First-principles data

Cu4ZrSe4 [I-42m, tetragonal] / DFT-r2SCAN / lattice thermal conductivity along the a axis at 300 K from the Boltzmann transport equation with r2SCAN: 2.11 W/m-K / κ_lat,b (300 K, BTE, r2SCAN): 2.11 W/m-K / r2SCAN BTE lattice thermal conductivity along c at 300 K: 1.60 W/m-K / phonon mean free path at 50% cumulative lattice thermal conductivity at 300 K (BTE, r2SCAN): 60.5 nm / isotropic average of the lattice thermal conductivity tensor at 300 K without isotopic disorder (phonon Boltzmann equation, r2SCAN meta-GGA): 1.95 W/m-K / τ_4ph⁻¹/τ_tot⁻¹ for heat-carrying modes (r2SCAN-BTE, T = 300 K): 9.9 %
Ta3Zn2N [P4_132, cubic] / DFT-r2SCAN / magnetic moment: 0.00 μB/atom
TlPb [R-3m] / DFT-r2SCAN / bulk modulus B0: 38 GPa
Y3Sb5O12 [I-43m, cubic] / DFT-r2SCAN / magnetic moment: 0.00 μB/atom